DFT results

r²SCAN+rVV10 run on LaBa3P3 [R3c, #161] finished: effective hole mass mh* along the direction of largest mass = 0.60 m_0, VB1–VB2 splitting at the VBM = 0.00 eV, minimum CB to CB+1 separation ΔE_min around the CBM = 0.00 eV, smallest separation ΔE_min to the next band for near-edge hole states = 0.00 eV, hole Fermi surface complexity factor = 2.0